Computed values

At the HSE06 hybrid DFT level, Ni3B in R-3c shows a compression modulus of 205 GPa.
At the DFT-LDA level, Zr2InAl in P4/mmm (+1% biaxial strain in the (100) plane, other dimensions held) shows an average DOS within approximately ±0.2 eV of the Fermi level of 0.725 states/eV per atom, a Fermi velocity averaged over the Fermi surface of 3.905 10⁵ m/s, a strain energy per atom of 3.165 meV/atom and an average of the two in-plane principal stresses (tension taken as positive) of 2.532 GPa.
According to r2SCAN+SOC, TaMoAu$_2$ in Cmmm, orthorhombic has an average DOS within approximately ±0.2 eV of the Fermi level of 0.845 states/eV per atom and a Fermi velocity averaged over the Fermi surface of 4.210 10⁵ m/s.
According to r2SCAN meta-GGA, PbSi3C3Sn in Pm (on the lattice of GeSi3C3Sn) has a frequency of the lowest Γ-point optical mode (negative values denote imaginary frequencies) of -60.03 cm-1.